Calculations on the (11-20) surface of CdHgSe2 (P3m1) (8.8 Å film) with r²SCAN+D4 yield an E_vac − E_VBM of 5.92 eV.
Calculations on the (112̄0) surface plane of GaInNAs (No. 156) (5.7 Å film) with PBE+D3(BJ) yield an E_vac − E_VBM of 5.15 eV.
Calculations on a 2D form of Bi₂Te₃ (bismuth(III) telluride) (No. 166) (1 layer) with PBE yield an E_vac − E_VBM of 5.35 eV. Measurements on Bi2Te3 (R-3m) find an ionisation energy of 5.3 eV (photoemission threshold).
Calculations on a 2D form of SnGeBr₂I₂ (No. 10) (3 layers) with r²SCAN+rVV10 yield an E_vac − E_VBM of 5.99 eV.
Calculations on a thin film exposing the (112̄0) face of ZnSiPAs (about 8 Å thick (on the ordered crystal's own axes), with Sb for the outermost As) with PBEsol yield an E_vac − E_VBM of 4.68 eV.
Calculations on the (1 1 0) surface plane of Cu₃AgO₂ (No. 64) (8.7 Å film) with PBEsol yield an E_vac − E_VBM of 5.60 eV.
Calculations on the (0 1 0) surface plane of CdMg₂O₃ (No. 71) (6.7 Å film) with PBE yield an E_vac − E_VBM of 5.05 eV.
With revPBE+D3(BJ), we obtain for the (112̄0) surface plane of InBP₂ (No. 160) (3.7 Å film) an E_vac − E_VBM of 5.32 eV.
Calculations on a 2D form of CrSiTe₃ (chromium silicon tritelluride) (No. 148) (1 layer) with HSE06 yield an E_vac − E_VBM of 5.31 eV.
Calculations on a 2D form of Sn₂ZrSe₅S with HSE03 yield an E_vac − E_VBM of 6.43 eV.
Calculations on the (0 1 0) surface plane of Ta₂O₅ (tantalum(V) oxide) (No. 59) (19.7 Å film) with LDA yield an E_vac − E_VBM of 5.97 eV.
With rev-vdW-DF2, we obtain for a 2D form of Zr₂HfSe₆ (No. 162) (2 layers) an E_vac − E_VBM of 5.65 eV.
With HSE06, we obtain for the (0 1 0) surface plane of anticotunnite disodium sulfide (8.6 Å film) an E_vac − E_VBM of 4.62 eV.
Calculations on a substitutional Sn impurity at the Cr site (Sn_{Cr}) in a sheet of CrOCl (chromium(III) oxide chloride) (1 in 8) with PBE+U (remark: doubtful) yield an E_vac − E_VBM of 5.47 eV.
With vdW-DF, we obtain for the (110) surface of rock-salt SrTe (Fm-3m) (11.7 Å film) an E_vac − E_VBM of 3.74 eV.
Calculations on the (112̄0) surface plane of w-boron nitride (No. 186) (6.4 Å film) with HSE06@PBE yield an E_vac − E_VBM of 7.36 eV.